First-principles data

| formula | space group | case | theory | remark | result |
|---|---|---|---|---|---|
| wurtzite ZnO | P63mc | F on O's site next to N on O's site, charge 0, atom: N with 4 Zn at 1.88 to 1.94 Å, part of the defect | HSE06 ΔSCF on r²SCAN geometries | such values missed their lab check | N 1s BE shift referenced to the nitrogen-on-oxygen defect with charge -1 0.61 eV |
| (101) face of α-cristobalite (SiO<sub>2</sub>) bearing 4.9 single silanol groups per square nanometre | - | ordered monolayer of the aminosilane C15H36N2Si (O-H* + R-SiMe2(NMe2) → O-SiMe2R* + HNMe2, R = 11-aminoundecyl), Γ = 2.45 molecules nm⁻², 2/cell | optB88-vdW on rev-vdW-DF2 geometries | not checked against measurements | energy change per molecule on reaction of the gas with the uncoated surface (negative if energy is released) -2.11 eV |
| amorphous In-Ga-Zn oxide (In:Ga:Zn = 3:1:2) | - | O atom (bonded to 1 Ga and 3 Zn at 1.83 to 2.11 Å), defect-free, quenched sample 7 | r²SCAN with semicore states | such values missed their lab check; a learned potential made the glass | oxygen-17 quadrupolar coupling C_Q 1.81 MHz |
| hexagonal aluminum nitride (AlN) | P6<sub>3</sub>mc, #186 | Sc replacing Al at the I<sub>1</sub> fault, (0001) plane,, charge state 0 | PBEsol on r²SCAN geometries | not checked against measurements | segregation energy at the site closest to the fault plane (negative = bound) -0.032 eV |
| clean W(110) surface | - | reaction MoO2Cl2 → MoO2Cl* + Cl* at a full inhibitor layer of butylphosphonic acid (bound by BuPO3H2 → PC4H10O3* + ½ H2; 5.4 per nm²), surface cell area 1.48 nm² | r²SCAN+rVV10 | not checked against measurements; a product has no bond to the surface, and might desorb; includes a rearrangement of the surface; the inhibitors move aside, over an unknown barrier | energy of the adsorbed products relative to the separated reactants -0.77 eV |
| aqueous cleavage of the Ga-O bond of Ga(OH)2(H2O)-OSn(OH)3 (a cluster model of an oxide of In, Ga, Zn or Sn, such as IGZO or ITO) by HF with H3O⁺ | - | route starting with metal binding of the new group, in 1 M pre-associated etchant with 3 extra explicit solvent waters | PBE0-D3(BJ)/SMD//B3LYP-D4 | this method missed its lab check; the metal has fewer neighbors than in many solids, so may react far more easily than its film; the metal may hold too few waters; ωB97M-V's barriers on metals are below measured ones; forms with a further bridge, which can be much lower, were left out | ΔG‡ at 25 °C (maximum rise in G from the reactants or any prior minimum) 25.7 kJ/mol; log10(k<sub>Eyring</sub>/s⁻¹) per bond at 25 °C with 1 mol/L pre-associated etchant 8.3 |
| clean CoSi<sub>2</sub>(111) surface with Si–Co–Si trilayer termination | - | surface Co atom (bonded to 7 Si, and to Mo of the adsorbate; 0.2 Å below the adsorbate-free surface's top heavy atom) beside reacted MoF6 (split into F4Mo (on Co and Si) and 2 × F (on Si)), adsorbed at a surface density of 0.91 × 10¹⁴ per cm² | PBEsol ΔSCF on r²SCAN+rVV10 geometries | its lab check passed, but had no case like this; other products may be lower | XPS chemical shift of Co 2p3/2 from the substrate component 0.52 eV |
| β-Ga2O3 | C2/m | vacancy on O's site, fourfold O site, charge +2, no free-carrier scattering, 1e20 defects/cm³, averaged over directions | r²SCAN + T-matrix and Boltzmann transport | this method missed its lab check on dopants that give free carriers; the defect's scattering is probably a little low; a lower structure may have been missed; this charge state may not be the stable one | 300 K lattice thermal conductivity with phonon MFPs boundary-limited to 20 nm 5.23 W/m·K; 300 K lattice thermal conductivity with phonon MFPs boundary-limited to 100 nm 8.16 W/m·K; 300 K lattice thermal conductivity with phonon MFPs boundary-limited to 1000 nm 12.3 W/m·K |
| Ge-doped polar orthorhombic ZrO<sub>2</sub> (Pca2₁) with Ge on 6.25% of cation sites | - | (111) layer under equibiaxial strain of +2%, one Zr<sub>30</sub>Ge<sub>2</sub>O<sub>64</sub> special quasi-random cell, domain-wall-free switching with interchange of spacer and polar sublayers | HSE06 on r²SCAN+rVV10 geometries | the polar phase is strongly distorted | calculated bandgap energy (at the transition state) 5.65 eV |
| bare TiN(100) | - | surface N atom (bonded to 5 Ti, and to Hf of the adsorbate; 0.1 Å above the adsorbate-free surface's top heavy atom) beside the adsorbed product of the step HfCl4 → HfCl3* + Cl*, coverage 0.86 per nm² | r²SCAN on r²SCAN+rVV10 geometries | the program warned about the relaxation's electronic state; the product may have lower forms | atoms-in-molecules (AIM) charge on N in the ground state -1.88 e; N Bader charge (core-hole state, incl. hole charge) -1.55 e |
| alpha-alumina | R-3c, #167 | H interstitial (H<sub>i</sub>), in the lowest-energy configuration along its migration path | DFT (PBEsol) | not checked against measurements | defect relaxation volume in charge state -1 at E<sub>F</sub> = E<sub>VBM</sub> 5.3 Å3; relaxation volume in charge state -1 with the Fermi level at the conduction band minimum -2.9 Å3 |
| Zn(C<sub>2</sub>H<sub>5</sub>)<sub>2</sub>F_ads + MoOF<sub>3</sub>_ads → MoO(C<sub>2</sub>H<sub>5</sub>)F<sub>3</sub>_ads + Zn(C<sub>2</sub>H<sub>5</sub>)F_ads over Mo(110) | - | - | harmonic transition-state theory on r²SCAN+rVV10//rev-vdW-DF2 | the same calculation in rev-vdW-DF2 missed its lab check on barriers; a bond is so stretched that an adsorbate may be little more than its pieces; the barrier may be far too high, as the path may not begin at the reactant's lowest pose; only an estimate, as no saddle converged | log10(k<sub>f</sub>/s⁻¹) at 200 °C, per site at unit coverages -0.8; log10(k<sub>f</sub>/s⁻¹) at 300 °C, per site at unit coverages 1.5; log10(k<sub>f</sub>/s⁻¹) at 400 °C, per site at unit coverages 3.2 |
| BF<sub>3</sub> on clean amorphous InGaZnO<sub>4</sub> | - | molecular adsorbate, areal density 0.86 nm⁻² | HSE06-D3//r²SCAN+rVV10 | not checked against measurements; one small patch, and a learned potential made the glass | adsorbate binding energy E<sub>b</sub> (more negative = stronger binding) -1.80 eV |
| one chlorine atom incorporated on the zirconium sublattice of ZrSi<sub>2</sub> at 1.1 Å below the silicon-terminated (021) face | - | axes c < a < b, Cl relaxes off the site | r²SCAN+rVV10 on rescaled rev-vdW-DF2 geometries | the same calculation in rev-vdW-DF2 missed its lab check on pure metals; metastable, as the impurity lies over 1 eV lower away from the site | Cl-for-Zr substitutional energy with μ(Cl) = E(HCl, gas) − ½E(H<sub>2</sub>, gas) and μ(Zr) = E(solid Zr) per atom 6.10 eV; E<sub>segr</sub> from a like site at 4.6 Å depth to this site (negative if exothermic) 0.34 eV |
| unsupported (011) nanosheet comprising 4 cationic layers of orthorhombic Pca21-Hf<sub>0.5</sub>Zr<sub>0.5</sub>O<sub>2</sub> | - | polar axis c, Hf and Zr in alternate planes, 1×2 cell, with 1 × (O²⁻ added on the positive face and O²⁻ taken off on the negative face) per 75 Å² cell, faces named by its polarization as cut | LDA on r²SCAN+rVV10 geometries | not checked against measurements; the film left that phase as it relaxed, and what it became depends on the search | surface excess energy per unit area relative to the parent crystal, averaged over both sides 1.589 J m⁻²; energy with respect to the bulk monoclinic (P21/c) phase 972.6 meV per cation; energy change relative to the bare film per pair of surface charges added (negative = favorable) -3.098 eV; vacuum level offset ΔE<sub>vac</sub> (positive polar face minus negative polar face) 0.67 eV |
| vanadium on Mo's site beside a vacancy of Te in free-standing monolayer 2H-MoTe2 | - | - | HSE06 hybrid DFT | the spin is unsure; may be a broken-symmetry spin state; such sites, shapes and spins missed their lab check | net magnetic moment from spin at q = +1 2 μ_B; net magnetic moment from spin at q = -2 3 μ_B |
| SiClN(CH3)2 adsorbed on Ru/Si-terminated CsCl-type RuSi(110) | - | - | rev-vdW-DF2 | - | Bader charge on the adsorbate (net) 0.02 e; adsorption-induced work function change at a coverage of one adsorbate per 0.97 nm² -0.65 eV; wavenumber of the stiffest harmonic adsorbate mode 3026 1/cm |
| gaseous ClCN⁻ | - | doublet, anion of: cyanogen chloride | ωB97X-D3(BJ) | - | zero point energy (ZPE) 0.162 eV |
| attack of aqueous F⁻ that breaks the Ge–Ge bond of the SiGe cluster model Ge(GeH<sub>3</sub>)(SiH<sub>3</sub>)(OH)-GeH<sub>3</sub> | - | 3 extra explicit H2O, [etchant] = 1 M, direct route, no adduct | ωB97M-V/SMD//B3LYP-D4 | this method missed its lab check; the change with temperature is unreliable; ωB97M-V's barriers for Ge and SiGe are far above those from measured etch rates | ΔG‡ at 80 °C (maximum rise in G from the reactants or any prior minimum) 142.6 kJ/mol; common logarithm of the transition-state theory (TST) rate per bond per second in 1 molar etchant at 80 °C -8.2 |
| borophosphosilicate glass with a 3:2:14 molar ratio of boron to phosphorus to silicon (model composition Si<sub>28</sub>B<sub>6</sub>P<sub>4</sub>O<sub>75</sub>) | - | reaction Si-O + HF → Si-F + H-O of one molecule with one Si-O bond, pre-reaction complex at a representative 1.62 Å Si–O bond, attacked Si coordinated by 4 O, leaving O by 2 Si at 143° to that bond | r²SCAN+rVV10 | the glass is a bond-switching model | Bader atomic charge Q of the attacked silicon centre 3.28 e; Bader charge of the leaving oxygen -1.63 e; AIM charge on the fluorine atom from the reactant molecule -0.79 e; net Bader charge on the transferring H 0.76 e |
| O vacancy in the interface region of SiO<sub>2</sub> on Si(001), model 2 | - | 1.4 Å into the amorphous SiO2 from interface 1, total charge 0, reaction: Si-Si + H2O → Si-OH + H-Si | r²SCAN + harmonic transition-state theory | one path at one site in one model; the reactants have a lower arrangement; only H's modes are counted, with one too many at the saddle; no tunnelling; not checked against measurements | k<sub>H</sub>/k<sub>D</sub> for the forward reaction at 125 °C 1.9; k<sub>H</sub>/k<sub>D</sub> for the forward reaction at 400 °C 1.4 |
| gas-phase reaction Sn(acac)2 → Sn(acac) + acac | - | acac: acetylacetonato | PBE0-D3(BJ) | - | shortest Sn-O separation between the reactant's central atom and its leaving ligand 2.145 Å; longest tin-oxygen distance to the departing ligand in the reactant 2.272 Å; total Mayer-Wiberg bond order to the leaving ligand 0.82; net charge on the dissociating ligand in the undissociated reactant from Bader analysis -0.73 e; unrelaxed electronic dissociation energy 414 kJ/mol |
| cadmoselite (cadmium selenide) | - | Fe substituting for Cd (Fe<sub>Cd</sub>) | HSE06 hybrid DFT | this method missed its lab check on levels | zero-phonon line for electron capture in charge state +1 1.22 eV; d<sub>FC</sub> (electron capture, initial charge state +1) 0.28 eV; mean phonon energy E<sub>ph</sub> for capture of an electron by the +1 charge state 23 meV; Huang–Rhys factor (lower bound) for electron capture in the +1 charge state 12.5; classical energy barrier to non-radiative electron capture by the defect in charge state +1 0.79 eV; PL peak position for radiative electron capture by the +1 charge state 0.94 eV |
| O on an outer site of N in free-standing monolayer WSi2N4 | - | - | dielectric-dependent range-separated hybrid r²SCAN | - | lowest-energy charge state for a mid-gap Fermi level 1 e; highest thermodynamically stable charge state 1 e; most negative thermodynamically stable charge -1 e |
| Al<sub>3</sub>Lu(100) surface Lu vacancy (L12, Al/Lu-terminated) | - | bulk-truncated surface, most stable termination | r²SCAN + transition-state theory with r²SCAN vibrations | this method missed its lab check on pure metals' adatoms; uses lower magnetic states in which it wasn't relaxed; an unusually large prefactor, for which the harmonic approximation is untested | log10 of the defect diffusion coefficient in cm²/s at 300 °C -22.1; log10 of the surface-layer thickness–diffusivity product for mass transport (δD, cm^3 s^-1), 100 °C, at exact stoichiometry -49.5; log10 of the surface-layer thickness–diffusivity product for mass transport (δD, cm^3 s^-1), 300 °C, at exact stoichiometry -34.6; log10 of the surface-layer thickness–diffusivity product for mass transport (δD, cm^3 s^-1), 400 °C, at exact stoichiometry -30.5 |
| the gas-phase dissociation Al(CF3)⁻ → Al + CF3⁻ | - | - | ωB97M-V//ωB97X-D3(BJ) | not checked against measurements | D(0 K) 1.89 eV |
| a-SiCN:H with 21 at.% H (modeled as Si<sub>46</sub>N<sub>32</sub>C<sub>26</sub>H<sub>28</sub>) | - | one Xe atom, guest in the most stable position of one cell, its centre 2.56 Å from the nearest atom of the empty glass, nearest guest–host pair Xe–H at 2.65 Å | r²SCAN on r²SCAN+rVV10 geometries | not checked against measurements; the glass is a bond-switching model | incorporation energy relative to the isolated gas species (negative if bound) 0.06 eV |
| oxygen vacancy in amorphous In<sub>2</sub>O<sub>3</sub> | - | - | HSE06 (relaxed in HSE06) | a learned potential made the glass; not checked against measurements | site-to-site spread (SD) of the lowest single-jump vacancy barrier, q = +2 0.31 eV |
| hexagonal titanium (Ti) | P6<sub>3</sub>/mmc, #194 | substitutional Sb solute on the Ti site at the (0001) deformation fault (I2) | r2SCAN meta-GGA | this method missed its lab check; the reference site may not be converged | change in fault energy per 1% of sites, estimated for a dilute random solid solution -35.3 mJ/m² |
| cod adsorbed on Ir(211) | - | cod: 1,5-cyclooctadiene | detailed balance with unit sticking on optB88-vdW//rev-vdW-DF2 | the same calculation in rev-vdW-DF2 missed its lab check on binding energies | log₁₀ of the desorption rate coefficient in s⁻¹ at 200 °C -14.5; log₁₀ of the desorption rate coefficient in s⁻¹ at 300 °C -8.7; log₁₀ of the desorption rate coefficient in s⁻¹ at 400 °C -4.7 |
| second transition state in the aqueous cleavage of the Ge-H bond of GeH(GeH3)2-H (a cluster model of germanium) by OH⁻ | - | 6 further explicit waters, etchant at 1 mol/L, direct path with no adduct; at this point: H transfer | ωB97M-V/SMD//B3LYP-D4 | - | IAO atomic charge at the Ge centre 0.56 e; charge of the departing H atom in the intrinsic atomic orbital basis -0.42 e |
| interstitial O<sub>2</sub> molecule in a-InGaZnO of composition In:Ga:Zn = 4:2:3 | - | void-edge site that at charge 0 holds end-on triplet O<sub>2</sub>, distal O not bonded to a metal, proximal O 2.59 Å from In, E<sub>F</sub> at the conduction band bottom, measured against gas-phase O<sub>2</sub> | HSE06 hybrid DFT | a learned potential made the glass; not checked against measurements, and a related check on crystals missed; without dispersion; one site in one model | formation energy of the defect in the 0 charge state 1.10 eV; formation energy of the defect in the -2 charge state -0.10 eV |